Relaxed structures from a DFT study of interstitial C at the Lomer edge dislocation in Ge (Fd-3m)

They can include metastable forms and reference structures, such as a clean host or a free molecule. Learned potentials proposed many of the starting structures, and made any amorphous part.

The defect in the dipole's cell (CGe560, charge +2, net moment 0.3 μB), relaxed in r2SCAN:
561
Lattice="19.962 -20.1924 -2.0262 19.9653 20.1924 1.9898 0 0 16.0607" pbc="T T T"
Ge 20 -18.033 -0.019
Ge 18.105 -16.555 -0.021
Ge 22.119 -16.597 -0.024
Ge 20.476 -12.28 -0.021
Ge 24.491 -12.283 -0.025
Ge 16.574 -12.211 -0.016
Ge 12.636 -12.086 -0.011
Ge 26.563 -10.865 -0.026
Ge 14.646 -10.767 -0.015
Ge 18.55 -10.797 -0.018
Ge 22.489 -10.833 -0.024
Ge 10.633 -10.746 -0.01
Ge 8.645 -6.759 -0.007
Ge 12.644 -6.764 -0.012
Ge 16.52 -6.61 -0.015
Ge 20.394 -6.501 -0.022
Ge 24.429 -6.472 -0.027
Ge 28.564 -6.338 -0.031
Ge 32.666 -6.332 -0.032
Ge 10.645 -5.468 -0.01
Ge 6.777 -5.252 -0.008
Ge 14.513 -5.262 -0.012
Ge 18.361 -5.06 -0.018
Ge 22.341 -5.051 -0.024
Ge 26.41 -4.988 -0.033
Ge 34.807 -4.958 -0.032
Ge 30.617 -4.814 -0.037
Ge 9.405 -1.304 -0.011
Ge 11.901 -1.306 -0.009
Ge 5.632 -0.816 -0.003
Ge 15.677 -0.817 -0.013
Ge 1.589 -0.738 0
Ge 19.731 -0.737 -0.007
Ge 23.748 -0.74 -0.02
Ge 37.464 -0.686 -0.033
Ge 33.347 -0.555 -0.029
Ge 19.655 -19.442 1.988
Ge 22.317 -15.164 1.984
Ge 18.329 -15.138 1.986
Ge 20.373 -13.708 1.984
Ge 24.412 -13.749 1.981
Ge 16.493 -13.582 1.989
Ge 10.639 -9.411 2
Ge 14.655 -9.425 1.993
Ge 18.555 -9.403 1.99
Ge 22.495 -9.38 1.984
Ge 26.567 -9.362 1.982
Ge 30.609 -9.354 1.979
Ge 8.624 -8.087 2.001
Ge 12.655 -8.095 1.995
Ge 16.585 -7.983 1.992
Ge 20.487 -7.927 1.987
Ge 24.501 -7.936 1.983
Ge 28.583 -7.851 1.98
Ge 10.649 -4.168 1.998
Ge 6.873 -3.892 2.001
Ge 14.429 -3.9 1.995
Ge 18.183 -3.641 1.989
Ge 22.164 -3.62 1.986
Ge 26.296 -3.538 1.982
Ge 34.939 -3.497 1.977
Ge 30.633 -3.295 1.98
Ge 8.877 -2.591 1.996
Ge 12.425 -2.597 1.998
Ge 5.188 -2.211 2.003
Ge 16.112 -2.219 1.992
Ge 20.07 -2.162 1.99
Ge 24.101 -2.156 1.987
Ge 28.295 -2.052 1.983
Ge 37.128 -2.106 1.973
Ge 32.961 -1.981 1.977
Ge 25.794 1.564 1.982
Ge 8.272 1.971 2
Ge 13.041 1.971 1.994
Ge 4.085 2.112 2.004
Ge 17.245 2.122 1.991
Ge 21.348 2.201 1.989
Ge 35.973 2.226 1.974
Ge 28.536 2.505 1.981
Ge 32.241 2.636 1.981
Ge 10.652 3.236 1.998
C 24.898 3.228 1.984
Ge 6.291 3.49 2
Ge 15.02 3.494 1.995
Ge 19.177 3.611 1.992
Ge 23.097 3.878 1.988
Ge 34.281 3.915 1.976
Ge 30.372 4.132 1.981
Ge 26.569 4.194 1.986
Ge 8.616 7.814 1.999
Ge 12.67 7.817 1.997
Ge 16.75 7.923 1.994
Ge 20.742 7.956 1.99
Ge 24.649 8.021 1.986
Ge 28.577 8.137 1.983
Ge 10.643 9.319 1.998
Ge 14.679 9.338 1.995
Ge 18.734 9.395 1.993
Ge 22.672 9.431 1.987
Ge 26.575 9.46 1.985
Ge 24.729 13.603 1.986
Ge 16.82 13.746 1.995
Ge 20.849 13.718 1.992
Ge 18.905 15.172 1.992
Ge 22.887 15.151 1.989
Ge 20.029 -18.036 3.995
Ge 18.146 -16.553 3.993
Ge 22.136 -16.596 3.991
Ge 20.476 -12.281 3.992
Ge 24.491 -12.284 3.989
Ge 16.573 -12.213 3.998
Ge 12.629 -12.098 3.993
Ge 26.563 -10.865 3.989
Ge 14.639 -10.776 3.993
Ge 18.549 -10.798 3.996
Ge 22.489 -10.833 3.99
Ge 10.638 -10.74 4.012
Ge 8.646 -6.759 4.01
Ge 12.644 -6.765 4.003
Ge 16.52 -6.61 3.999
Ge 20.395 -6.502 3.995
Ge 24.429 -6.472 3.993
Ge 28.564 -6.339 3.992
Ge 32.667 -6.332 3.989
Ge 10.646 -5.468 4.005
Ge 6.778 -5.252 4.008
Ge 14.513 -5.262 4.002
Ge 18.361 -5.06 3.996
Ge 22.341 -5.051 3.996
Ge 26.41 -4.988 3.998
Ge 34.808 -4.958 3.986
Ge 30.617 -4.814 3.995
Ge 9.406 -1.303 4.003
Ge 11.902 -1.305 4.004
Ge 5.632 -0.815 4.01
Ge 15.677 -0.816 3.996
Ge 1.588 -0.737 4.013
Ge 19.731 -0.738 3.987
Ge 23.75 -0.739 3.992
Ge 37.463 -0.685 3.979
Ge 33.346 -0.554 3.982
Ge 7.863 0.556 4.007
Ge 13.443 0.556 4.001
Ge 3.747 0.695 4.01
Ge 17.562 0.697 3.996
Ge 21.626 0.762 3.99
Ge 35.575 0.822 3.982
Ge 29.322 1.288 3.998
Ge 31.811 1.321 3.982
Ge 10.645 4.768 4.005
Ge 6.427 4.951 4.007
Ge 14.86 4.954 4.002
Ge 18.92 5.043 3.999
Ge 22.84 5.168 4.045
Ge 34.444 5.269 3.983
Ge 30.549 5.461 3.98
Ge 8.588 6.296 4.006
Ge 12.697 6.298 4.003
Ge 16.825 6.454 4
Ge 20.809 6.561 4.023
Ge 24.691 6.691 4.027
Ge 28.605 6.832 4.009
Ge 32.562 6.755 3.97
Ge 14.684 10.84 4.004
Ge 18.742 10.84 4.004
Ge 22.679 10.821 3.998
Ge 26.581 10.794 3.997
Ge 24.653 12.236 3.995
Ge 12.67 12.348 4.005
Ge 16.74 12.282 4.003
Ge 20.748 12.294 3.999
Ge 19.089 16.604 4.001
Ge 23.078 16.565 3.998
Ge 21.193 18.046 3.996
Ge 27.978 -0.717 4.07
Ge 26.715 5.375 4.095
Ge 25.794 0.561 4.189
Ge 19.667 -19.441 6.003
Ge 22.323 -15.164 5.999
Ge 18.34 -15.136 6.003
Ge 20.38 -13.706 5.999
Ge 24.415 -13.749 5.997
Ge 16.502 -13.582 6.005
Ge 10.643 -9.408 6.021
Ge 14.653 -9.431 6.003
Ge 18.554 -9.405 6.005
Ge 22.493 -9.383 5.999
Ge 26.567 -9.364 5.998
Ge 30.609 -9.356 5.996
Ge 8.628 -8.084 6.019
Ge 12.658 -8.093 6.012
Ge 16.583 -7.986 6.004
Ge 20.486 -7.929 6.003
Ge 24.498 -7.94 6
Ge 28.583 -7.854 5.999
Ge 10.651 -4.165 6.011
Ge 6.873 -3.89 6.014
Ge 14.429 -3.897 6.007
Ge 18.184 -3.637 6
Ge 22.16 -3.618 6.003
Ge 26.291 -3.531 6.011
Ge 34.94 -3.491 5.991
Ge 30.648 -3.305 6.023
Ge 8.878 -2.59 6.009
Ge 12.425 -2.595 6.012
Ge 5.188 -2.209 6.017
Ge 16.111 -2.214 6.005
Ge 20.068 -2.151 6.001
Ge 24.088 -2.143 6.02
Ge 37.13 -2.102 5.987
Ge 32.967 -1.973 5.997
Ge 8.273 1.97 6.015
Ge 13.023 1.968 6.008
Ge 4.096 2.111 6.018
Ge 17.196 2.11 6.004
Ge 21.214 2.154 6.002
Ge 25.164 2.205 5.991
Ge 36.037 2.22 5.988
Ge 28.82 2.589 6.006
Ge 32.357 2.604 5.991
Ge 10.646 3.234 6.012
Ge 6.296 3.49 6.014
Ge 14.994 3.492 6.009
Ge 19.108 3.604 6.004
Ge 23.078 3.652 5.982
Ge 26.827 3.901 6.015
Ge 34.36 3.908 5.989
Ge 30.581 4.175 5.998
Ge 8.617 7.813 6.014
Ge 12.671 7.815 6.012
Ge 16.751 7.92 6.011
Ge 20.739 7.964 6.029
Ge 24.644 8.044 6.034
Ge 28.584 8.147 6.022
Ge 10.643 9.318 6.013
Ge 14.68 9.336 6.011
Ge 18.73 9.398 6.02
Ge 22.666 9.443 6.015
Ge 26.579 9.467 6.012
Ge 24.729 13.604 6.003
Ge 16.821 13.746 6.012
Ge 20.85 13.719 6.008
Ge 18.906 15.172 6.007
Ge 22.888 15.151 6.005
Ge 28.32 -2.077 6.075
Ge 20.034 -18.035 8.012
Ge 18.153 -16.551 8.01
Ge 22.14 -16.595 8.007
Ge 20.478 -12.281 8.009
Ge 24.492 -12.285 8.005
Ge 16.576 -12.213 8.015
Ge 12.645 -12.083 8.019
Ge 26.564 -10.868 8.004
Ge 10.634 -10.754 8.021
Ge 14.651 -10.764 8.016
Ge 18.551 -10.799 8.012
Ge 22.49 -10.835 8.006
Ge 8.649 -6.751 8.023
Ge 12.648 -6.759 8.017
Ge 16.518 -6.613 8.013
Ge 20.392 -6.501 8.009
Ge 24.424 -6.477 8.009
Ge 28.561 -6.339 8.008
Ge 32.67 -6.338 8.01
Ge 10.65 -5.463 8.019
Ge 14.516 -5.257 8.016
Ge 6.779 -5.247 8.022
Ge 18.359 -5.06 8.009
Ge 22.339 -5.05 8.013
Ge 26.402 -4.992 8.015
Ge 34.805 -4.953 8
Ge 30.623 -4.825 8.021
Ge 9.403 -1.306 8.019
Ge 11.897 -1.308 8.02
Ge 5.635 -0.815 8.026
Ge 15.66 -0.821 8.014
Ge 1.596 -0.738 8.029
Ge 19.694 -0.749 8.011
Ge 23.731 -0.705 8.012
Ge 37.478 -0.687 7.996
Ge 27.844 -0.579 8.013
Ge 33.375 -0.554 8.002
Ge 7.864 0.557 8.023
Ge 13.432 0.556 8.017
Ge 3.752 0.696 8.026
Ge 17.538 0.695 8.013
Ge 21.578 0.747 8.011
Ge 25.607 0.811 8.01
Ge 35.599 0.827 7.997
Ge 29.356 1.302 8.011
Ge 31.845 1.317 8.003
Ge 10.646 4.767 8.02
Ge 6.429 4.95 8.023
Ge 14.86 4.952 8.017
Ge 18.922 5.035 8.013
Ge 22.899 5.062 8.005
Ge 26.729 5.281 8.012
Ge 34.455 5.269 7.998
Ge 30.591 5.48 8.005
Ge 8.59 6.295 8.021
Ge 12.698 6.297 8.019
Ge 16.829 6.451 8.016
Ge 20.855 6.502 8.011
Ge 24.721 6.629 8.01
Ge 28.598 6.784 8.007
Ge 32.588 6.777 8
Ge 14.685 10.838 8.02
Ge 18.741 10.842 8.026
Ge 22.678 10.828 8.022
Ge 26.584 10.799 8.02
Ge 24.654 12.239 8.013
Ge 12.671 12.345 8.023
Ge 16.739 12.283 8.022
Ge 20.746 12.298 8.019
Ge 19.089 16.608 8.014
Ge 23.078 16.57 8.011
Ge 21.193 18.05 8.01
Ge 19.667 -19.441 10.019
Ge 22.322 -15.164 10.016
Ge 18.339 -15.136 10.02
Ge 20.38 -13.706 10.016
Ge 24.415 -13.75 10.013
Ge 16.501 -13.583 10.023
Ge 10.643 -9.408 10.022
Ge 14.653 -9.429 10.029
Ge 18.553 -9.405 10.021
Ge 22.491 -9.386 10.015
Ge 26.566 -9.367 10.012
Ge 30.61 -9.359 10.01
Ge 8.628 -8.083 10.026
Ge 12.659 -8.091 10.023
Ge 16.583 -7.983 10.026
Ge 20.485 -7.929 10.018
Ge 24.496 -7.945 10.014
Ge 28.582 -7.858 10.011
Ge 10.649 -4.166 10.029
Ge 6.872 -3.891 10.031
Ge 14.426 -3.9 10.026
Ge 18.175 -3.643 10.018
Ge 22.157 -3.61 10.016
Ge 26.272 -3.518 10.012
Ge 34.941 -3.493 10.008
Ge 30.616 -3.266 10.01
Ge 8.876 -2.591 10.026
Ge 12.423 -2.595 10.029
Ge 5.188 -2.209 10.033
Ge 16.105 -2.216 10.023
Ge 20.055 -2.159 10.019
Ge 24.078 -2.127 10.017
Ge 37.133 -2.103 10.003
Ge 28.244 -1.997 10.013
Ge 32.967 -1.974 10.007
Ge 8.273 1.97 10.031
Ge 13.02 1.968 10.025
Ge 4.098 2.111 10.034
Ge 17.191 2.11 10.021
Ge 21.209 2.156 10.018
Ge 25.152 2.217 10.016
Ge 36.046 2.223 10.004
Ge 28.82 2.6 10.011
Ge 32.369 2.606 10.011
Ge 10.645 3.234 10.028
Ge 6.297 3.49 10.03
Ge 14.991 3.492 10.025
Ge 19.104 3.602 10.022
Ge 23.081 3.647 10.019
Ge 26.821 3.91 10.014
Ge 34.369 3.912 10.007
Ge 30.591 4.175 10.011
Ge 8.618 7.811 10.029
Ge 12.673 7.813 10.027
Ge 16.756 7.915 10.024
Ge 20.762 7.927 10.021
Ge 24.653 8 10.017
Ge 28.583 8.118 10.014
Ge 10.645 9.315 10.028
Ge 14.685 9.332 10.025
Ge 18.748 9.377 10.024
Ge 22.68 9.419 10.018
Ge 26.58 9.444 10.016
Ge 24.729 13.612 10.016
Ge 20.847 13.728 10.022
Ge 16.817 13.753 10.025
Ge 18.902 15.178 10.021
Ge 22.886 15.157 10.018
Ge 20.029 -18.036 12.028
Ge 18.145 -16.553 12.026
Ge 22.136 -16.596 12.023
Ge 20.474 -12.282 12.026
Ge 24.49 -12.285 12.021
Ge 16.572 -12.213 12.031
Ge 12.629 -12.098 12.045
Ge 26.563 -10.868 12.02
Ge 14.639 -10.775 12.037
Ge 18.548 -10.798 12.029
Ge 22.488 -10.836 12.023
Ge 10.638 -10.74 12.029
Ge 8.645 -6.758 12.037
Ge 12.644 -6.764 12.033
Ge 16.521 -6.607 12.033
Ge 20.392 -6.501 12.024
Ge 24.425 -6.476 12.018
Ge 28.562 -6.338 12.013
Ge 32.671 -6.338 12.007
Ge 10.645 -5.467 12.035
Ge 6.778 -5.251 12.037
Ge 14.512 -5.26 12.034
Ge 18.361 -5.056 12.03
Ge 22.339 -5.05 12.02
Ge 26.402 -4.991 12.011
Ge 34.808 -4.957 12.013
Ge 30.624 -4.824 11.998
Ge 9.403 -1.306 12.035
Ge 11.897 -1.308 12.037
Ge 5.634 -0.815 12.043
Ge 15.66 -0.821 12.031
Ge 1.596 -0.739 12.046
Ge 19.693 -0.75 12.028
Ge 23.73 -0.705 12.022
Ge 37.478 -0.686 12.012
Ge 27.844 -0.58 12.014
Ge 33.374 -0.554 12.012
Ge 7.864 0.556 12.039
Ge 13.432 0.556 12.033
Ge 3.752 0.696 12.042
Ge 17.538 0.695 12.03
Ge 21.578 0.746 12.025
Ge 25.607 0.81 12.021
Ge 35.598 0.827 12.01
Ge 29.356 1.302 12.011
Ge 31.845 1.317 12.019
Ge 10.646 4.766 12.036
Ge 6.429 4.95 12.039
Ge 14.86 4.952 12.034
Ge 18.922 5.035 12.03
Ge 22.9 5.062 12.033
Ge 26.728 5.281 12.017
Ge 34.455 5.269 12.018
Ge 30.591 5.48 12.018
Ge 8.59 6.295 12.037
Ge 12.698 6.296 12.035
Ge 16.829 6.451 12.033
Ge 20.856 6.502 12.031
Ge 24.721 6.629 12.023
Ge 28.598 6.784 12.02
Ge 32.588 6.776 12.017
Ge 14.69 10.831 12.033
Ge 18.741 10.843 12.022
Ge 22.678 10.828 12.015
Ge 26.584 10.799 12.013
Ge 24.654 12.239 12.018
Ge 12.678 12.334 12.034
Ge 16.739 12.283 12.027
Ge 20.746 12.299 12.023
Ge 19.091 16.606 12.032
Ge 23.079 16.569 12.029
Ge 21.195 18.049 12.026
Ge 19.656 -19.443 14.033
Ge 22.316 -15.165 14.032
Ge 18.327 -15.138 14.036
Ge 20.372 -13.708 14.033
Ge 24.411 -13.75 14.029
Ge 16.492 -13.582 14.039
Ge 10.638 -9.411 14.043
Ge 14.654 -9.425 14.039
Ge 18.554 -9.403 14.035
Ge 22.493 -9.382 14.029
Ge 26.566 -9.364 14.026
Ge 30.609 -9.355 14.023
Ge 8.624 -8.086 14.045
Ge 12.655 -8.094 14.04
Ge 16.584 -7.982 14.038
Ge 20.486 -7.928 14.032
Ge 24.498 -7.939 14.027
Ge 28.583 -7.853 14.022
Ge 10.649 -4.167 14.043
Ge 6.872 -3.892 14.046
Ge 14.428 -3.898 14.042
Ge 18.184 -3.635 14.039
Ge 22.16 -3.619 14.028
Ge 26.291 -3.532 14.014
Ge 34.941 -3.494 14.022
Ge 30.648 -3.305 13.997
Ge 8.877 -2.592 14.042
Ge 12.424 -2.596 14.045
Ge 5.188 -2.21 14.049
Ge 16.11 -2.215 14.039
Ge 20.068 -2.15 14.04
Ge 24.087 -2.143 14.013
Ge 28.321 -2.078 13.951
Ge 37.131 -2.104 14.018
Ge 32.968 -1.975 14.016
Ge 8.272 1.97 14.047
Ge 13.023 1.968 14.042
Ge 17.196 2.11 14.039
Ge 21.214 2.154 14.034
Ge 25.164 2.203 14.04
Ge 36.037 2.22 14.021
Ge 28.82 2.588 14.016
Ge 32.356 2.603 14.032
Ge 10.646 3.234 14.044
Ge 6.295 3.49 14.046
Ge 14.994 3.492 14.042
Ge 19.107 3.604 14.041
Ge 26.826 3.9 14.014
Ge 34.359 3.908 14.026
Ge 30.581 4.175 14.024
Ge 8.617 7.811 14.045
Ge 12.672 7.814 14.043
Ge 16.752 7.918 14.04
Ge 20.738 7.965 14.011
Ge 24.644 8.043 14
Ge 28.583 8.147 14.007
Ge 10.643 9.316 14.044
Ge 14.682 9.333 14.042
Ge 18.73 9.399 14.027
Ge 22.666 9.443 14.02
Ge 26.579 9.467 14.019
Ge 24.729 13.604 14.03
Ge 16.821 13.746 14.038
Ge 20.85 13.719 14.036
Ge 18.906 15.172 14.037
Ge 22.888 15.152 14.033
Ge 4.096 2.111 14.05
Ge 23.078 3.652 14.056
Ge 25.793 0.556 15.839
Ge 26.714 5.373 15.936
Ge 27.979 -0.718 15.957
Ge 13.442 0.555 16.048
Ge 17.561 0.697 16.047
Ge 21.626 0.763 16.048
Ge 35.576 0.822 16.024
Ge 29.322 1.288 16.024
Ge 31.811 1.32 16.04
Ge 14.86 4.954 16.049
Ge 18.92 5.043 16.045
Ge 22.838 5.168 15.992
Ge 34.443 5.27 16.032
Ge 30.548 5.46 16.043
Ge 20.808 6.562 16.018
Ge 24.691 6.691 16.006
Ge 28.604 6.831 16.018
Ge 32.561 6.755 16.047
Ge 14.684 10.839 16.047
Ge 18.742 10.84 16.043
Ge 22.679 10.821 16.038
Ge 26.581 10.794 16.035
Ge 24.653 12.236 16.037
Ge 12.67 12.347 16.046
Ge 16.74 12.281 16.046
Ge 20.748 12.294 16.043
Ge 19.09 16.605 16.046
Ge 23.079 16.566 16.044
Ge 21.194 18.048 16.041
Ge 7.862 0.556 16.054
Ge 3.747 0.695 16.057
Ge 10.645 4.768 16.051
Ge 6.426 4.95 16.054
Ge 8.588 6.295 16.053
Ge 12.697 6.298 16.051
Ge 16.825 6.454 16.05
